DFT results

## polar o-ZrO2 with 12.5% of the cations replaced by In and 3.12% of the O sites left vacant as compensation, unstressed, one Zr28In4O62 special quasi-random structure, single-domain, long axis labelled 1, positive 3 along the polarization relative to the fluorite parent phase
DFT (LDA) results
remark: not checked against measurements
d33: -2.8 pm/V
d31: -0.3 pm/V
d32: -2.7 pm/V
d15: -0.5 pm/V
d24: 10.1 pm/V
d33,f of a substrate-clamped film along the c axis: -3.94 pm/V

## rutile TiO2, (111) film clamped to the lattice of WO2, space group C2/c, the ideal rutile cell's axes a ≤ b
DFT-PBEsol results
remark: not checked against measurements
a-axis length: 4.748 angstrom
unit-cell dimension b: 4.748 angstrom
lattice constant c: 2.918 angstrom
volume per formula unit: 32.83 Å^3
largest deviation of α, β or γ from 90°: 3.5 degrees

## the gas-phase reaction GaEt3 → GaEt2 + Et
a collision-limit estimate on CCSD(T)//PBE0-D3(BJ) results
remark: not checked against measurements
upper bound on log10(k∞/s⁻¹) at 200 °C: -12.9
upper bound on log10(k∞/s⁻¹) at 300 °C: -7.2
upper bound on log10(k∞/s⁻¹) at 400 °C: -3.1

## IrF6* -> IrF5* + F* on IrSi(011) with Si termination, in the b < a < c setting
harmonic transition-state theory on optB88-vdW//rev-vdW-DF2 results
remark: the same calculation in rev-vdW-DF2 missed its lab check on barriers; it probably has a faster way to split; the saddle is mainly another motion than the bond's breaking
log10 of the forward rate coefficient in s⁻¹ at 200 °C: 10.9
log10 of the forward rate coefficient in s⁻¹ at 300 °C: 11.2
log10 of the forward rate coefficient in s⁻¹ at 400 °C: 11.4
log10 of the reverse rate constant in s⁻¹ at 300 °C, per site at unit coverages: -11.4
log10 of the reaction probability per gas-surface collision at 300 °C: 0.0

## the gas-phase silylation MoO2I2 + SiH4 → MoO2(SiH3)I + HI
transition-state theory with Eckart tunneling on ωB97M-V//ωB97X-D3(BJ) results
remark: not checked against measurements
log10 of the ratio of reaction rate to collision rate at 100 °C in the high-pressure limit: -25.6
log10 of the ratio of reaction rate to collision rate at 200 °C in the high-pressure limit: -20.9
log10 of the ratio of reaction rate to collision rate at 300 °C in the high-pressure limit: -17.8
log10 of the ratio of reaction rate to collision rate at 400 °C in the high-pressure limit: -15.6

## aqueous conversion of [FeF(H2O)5]⁺ (octahedral, quintet) to [FeF(H2O)4]⁺ (trigonal bipyramidal, quintet), equation balanced using liquid H2O
PBE0-D3(BJ)/SMD//B3LYP-D4 with no outer waters results
remark: not checked against measurements
standard free energy change ΔG° at 25 °C: 7.3 kJ/mol

## α-cristobalite SiO2(101) with 4.9 Cl per nm², surface Si atom (bonded to 3 O and Cl; 2.4 Å below the surface's top heavy atom; one of 4 alike)
r2SCAN+rVV10 results
d_Si-O: 1.61 angstrom
d_Si-Cl: 2.02 angstrom

## gas-phase reaction Mo(NtBu)2(StBu)2 + NH3 → Mo(NtBu)2(NH2)(StBu) + tBuSH
PBE0-D3(BJ) results
imaginary frequency of the transition state (absolute value): 327 cm-1
dTS(N-H), breaking bond: 1.672 angstrom
dTS(Mo-S), breaking bond: 2.825 angstrom
r‡(S···H), forming: 1.416 angstrom
r‡(Mo···N), forming: 2.118 angstrom

## reaction Cu(P(CH3)3)(acac)* + O* → Cu(CH3C(O)CHC(CH2)O)(P(CH3)3)* + OH* on Cu(111), acac: acetylacetonate
r2SCAN+rVV10//rev-vdW-DF2 results
remark: the same calculation in rev-vdW-DF2 missed its lab check
Ea relative to separately adsorbed reactants: 0.42 eV

## V_O filled by two H in amorphous In-Ga-Zn-O, In:Ga:Zn = 2:1:2
HISS results
remark: a learned potential made the glass; not checked against measurements
standard deviation over sites of the reaction energy per H for filling the vacancy from H2 gas, charge state 0 empty and 0 filled, Fermi level at the CBM: 0.25 eV
standard deviation over sites of the reaction energy per H for filling the vacancy from H2 gas, charge state +2 empty and 0 filled, Fermi level at the CBM: 0.32 eV

## antipolar orthorhombic (Pbca) HfO2, clamped to the polar phase's (111) plane at -3% biaxial strain, in its own lowest orientation
HSE06 on r2SCAN+rVV10 geometries results
remark: not checked against measurements
E_HOMO − E_HOMO(polar Pca2_1 film), anion-aligned: -0.14 eV
lowest unoccupied level relative to that of the polar Pca21 film, aligned at the anions: -0.17 eV

## polar o-Hf0.5Zr0.5O2 with 18.8% of the cations replaced by In and 4.69% of the O sites left vacant as compensation, unstressed, one Hf13Zr13In6O61 special quasi-random structure, single-domain, long axis labelled 1, positive 3 along the polarization relative to the fluorite parent phase
DFT (r2SCAN) results
remark: not checked against measurements; the polar phase is strongly distorted; a more distorted form of the stress-free polar phase is lower
d33: -0.3 pm/V
d31: -1.0 pm/V
d32: -1.8 pm/V
d15: -1.0 pm/V
d24: 7.7 pm/V
d33,f of a substrate-clamped film along the c axis: -1.27 pm/V

## N on O's site in amorphous Ga2O3, at an O site originally bonded to Ga at 1.82 Å, Ga at 1.87 Å, Ga at 2.16 Å
hybrid DFT (HSE06) results
remark: a learned potential made the glass; not checked against measurements, and a related check on crystals missed; one site in one model
V_O filling energy per ½N2 (charge 0 vacant, -1 occupied, εF at the CBM, negative if energy is released): -0.83 eV
V_O filling energy per ½N2 (charge +2 vacant, -1 occupied, εF at the CBM, negative if energy is released): -2.15 eV

## cyclo[CH2CH2CH2CH2CH2CH2]* → cyclo[CH2CH2CH2CH2CH2CH]* + H* on Ru(10-11)
optB88-vdW//rev-vdW-DF2 results
remark: the same calculation in rev-vdW-DF2 missed its lab check
activation energy (Ea) relative to the adsorbed reactant state: 0.65 eV
TS energy vs. gas-phase reactant: -0.18 eV

## the gas-phase dissociative ionization e⁻ + TaFCl → TaCl + F⁺ + 2 e⁻
B2GP-PLYP-D3(BJ)//ωB97X-D3(BJ) results
remark: not checked against measurements; includes a large, rough spin-orbit shift; a ground state's spin is unsure; spin-contaminated
0 K thermochemical threshold energy: 24.04 eV

## bcc Mo(110) / 9 atomic planes of O-terminated monoclinic MoO2(010) / bcc W(110) junction, bottom layer first, near-coincidence cell with 12, 3 and 12 surface unit cells, strain no more than 3.8%, twist angles between neighbouring crystals' close-packed directions θ1 = 12°, θ2 = 12°
DFT (r2SCAN) results
remark: an idealized interface; a layer is distorted or partly rebuilt; a lower structure may exist
Q_Bader/A of the lower Mo: 5.3 e/nm²
net Bader charge per unit area of the MoO2: -11.2 e/nm²
σ_Bader(W, top): 5.9 e/nm²

## gas-phase ligand exchange Rh(MeCp)(chd) + AlH3 → RhH(chd) + AlH2(MeCp), chd: 1,3-cyclohexadiene
r2SCAN-D4//ωB97X-D3(BJ) results
remark: not checked against measurements
heat of reaction ΔH at 298 K: 149.5 kJ/mol

## interstitial In atom in low-density a-SiO2, charge state q = +1, arithmetic mean over cells
HSE06 on r2SCAN geometries results
remark: not checked against measurements; the glass is a bond-switching model
Em for migration 10 Å away from the lowest-energy site: 0.32 eV

## one fluorine atom introduced into the amorphous TaN structure, in equilibrium with ideal F2(g), most favorable site 50% filled, mean across cells
DFT (r2SCAN) results
remark: not checked against measurements; a learned potential made the glass
log₁₀(p/bar) of the gas at 25 °C: -128.4
log₁₀(p/bar) of the gas at 100 °C: -100.8
log₁₀(p/bar) of the gas at 400 °C: -52.1

## In-Ga-Zn oxide (amorphous, 4:1:1 metal atomic ratio), O atom (bonded to 2 In and 1 Ga; 2.55 Å from the defect) at an O vacancy holding two H (charge 0; as two H on metals; the missing O was bonded to 3 In and 1 Ga; nearest metals In at 2.2 Å, In at 2.2 Å, In at 2.2 Å, Ga at 2.3 Å and In at 3.1 Å)
HSE06 on r2SCAN geometries results
remark: such values missed their lab check; a learned potential made the glass
¹⁷O quadrupolar coupling constant C_Q: 5.68 MHz

## gas-phase reaction NiO → Ni + O
a collision-limit estimate on ωB97M(2)//PBE0-D3(BJ) with Lindemann falloff results
remark: not checked against measurements; a ground state's spin is unsure
lg(k_upper / s⁻¹) at 300 °C, 100 Pa of N2: -32.6

## solid Ca(C2H12B2N)2(dme) (C2H12B2N has SMILES [BH3-][N+]([BH3-])(C)C), P-1 phase, molecular solid, 4 formula units in each primitive cell
rev-vdW-DF2 results
remark: this method missed its lab check on differences between like compounds; this functional's sublimation energies depend on the pseudopotentials
ΔE_sub (static, no vibrations): 127.2 kJ/mol
estimated sublimation enthalpy ΔH_sub at 298 K (static ΔE_sub − 2RT): 122.2 kJ/mol
E(unrelaxed isolated molecule) − E(crystal per molecule): 135.4 kJ/mol
single-molecule energy change on optimisation in vacuo from the solid-state geometry: -8.2 kJ/mol

## self-trapped holes (a peroxide at charge +2) in amorphous In-Ga-Zn oxide (In:Ga:Zn = 3:1:1), on atoms within a few Å of an O site at the top of the valence band, originally bonded to Zn at 1.88 Å, Zn at 1.97 Å, In at 2.09 Å
HISS results
remark: a learned potential made the glass; not checked against measurements, and a related check on crystals missed; a single hole may be bound too weakly; one site in one model
effective two-electron correlation energy (U_eff): -0.50 eV

## the gas-phase dissociative electron attachment e⁻ + Mo(EtCp)(CO)2(NO) → Mo(CO)2(NO) + EtCp⁻
PBE0-D3(BJ)//ωB97X-D3(BJ) results
remark: not checked against measurements; the double hybrid and the other functionals disagree
0 K thermochemical threshold energy: 3.32 eV

## vitreous Nb2O5, one He atom, in the ring of 6 Nb and 6 O forming one cell's limiting constriction, whose centre lies 1.95 Å from the nearest atom of the undistorted network, shortest contact 2.25 Å for He···O
rev-vdW-DF2 on r2SCAN+rVV10 geometries results
remark: not checked against measurements; a learned potential made the glass
gas permeation barrier, taken as the maximum insertion energy along the easiest path through the glass with respect to the free gas: 0.59 eV
diffusion activation energy ED (maximum along the most favourable pathway through the glass, measured from the most stable site): 0.64 eV

## gas-phase dissociation SnMe(NMe2) → Sn(NMe2) + CH3
r2SCAN-D4//ωB97X-D3(BJ) results
remark: not checked against measurements
bond dissociation energy at 0 K: 2.24 eV

## gas-phase dissociative ionization e⁻ + Si(NH2)(NMe2)2 → Si(NH2)(NMe2) + NMe2⁺ + 2 e⁻
r2SCAN-D4//ωB97X-D3(BJ) results
remark: not checked against measurements; a ground state's spin is unsure; the ion is taken intact, though it has a lower isomer
0 K thermochemical threshold energy: 10.49 eV

## Si dangling bond (backed by three Si) near the interface of HfO2/SiO2 on Si(001) (model 2), 0.6 Å from the bottom SiO2/Si(001) interface (interface 4), on the Si side
hybrid DFT (HSE06) results
remark: one site in one model
total spin magnetisation in charge state -1: 0.00 μB
shortest bond distance from the Si atom, to a neighboring Si, charge state -1: 2.371 angstrom
IAO charge of the Si atom, charge state -1: -0.31 e

## adsorbate-free Si(001)-(2×1) strained biaxially by +1.5% in the surface plane, reaction In (adatom) + Si (top layer) → In (top layer) + Si (adatom) (incorporation of an adatom), 2.44 nm² surface cell
HSE06-D3(BJ)//r2SCAN+rVV10 results
remark: not checked against measurements; includes a change in the dimers' buckling and spins
incorporation energy ΔE (exothermic negative): 0.41 eV

## amorphous MoO3 with 4.1 OH per nm² (a model of molybdenum's native oxide), reaction [C2H3O2]* + Ru(tmm)(CO)3 → [C2H3O2]Ru(tmm)(CO)2* + CO (Ru(tmm)(CO)3 = tricarbonyl(trimethylenemethane)ruthenium) at a full inhibitor layer of acetic acid (bound by AcOH + OH* → C2H3O2* + H2O; 4.1 per nm²), 1.46 nm² cell, gas at 10 Pa
transition-state theory on rev-vdW-DF2//r2SCAN+rVV10 results
remark: not checked against measurements; a structure isn't fully relaxed; from a constrained structure, not a true saddle; one patch of a glass that a learned potential made; the reference layer relaxed to a lower form; with estimated vibrations
log k (base 10, k in s⁻¹) for the surface reaction from the adsorbed state at 250 °C: -4.0

## isolated neutral Cl–Br atom pair, lowest potential curve found, separated-atom asymptote set to zero
scalar-relativistic CCSD(T) results
remark: not checked against measurements
pair interaction energy at an interatomic distance of 0.9 Å: 170.5 eV
pair interaction energy at an interatomic distance of 1 Å: 112.7 eV
pair interaction energy at an interatomic distance of 1.1 Å: 72.99 eV
pair interaction energy at an interatomic distance of 1.2 Å: 46.14 eV
pair interaction energy at an interatomic distance of 1.3 Å: 28.38 eV
pair interaction energy at an interatomic distance of 1.4 Å: 16.78 eV

## Mo (110), bare, inhibitor layer of FC6H4NH2 (bound by FC6H4NH2 → C6H5NF* + ½ H2), 1.54 nm² supercell
optB88-vdW//r2SCAN+rVV10 results
remark: r2SCAN+rVV10 missed its lab check on layers' densities and losses
reaction energy per added molecule from 0 to 0.7 per nm²: -2.68 eV
reaction energy per added molecule from 0.7 to 1.3 per nm²: -2.51 eV
reaction energy per added molecule from 1.3 to 2 per nm²: -2.51 eV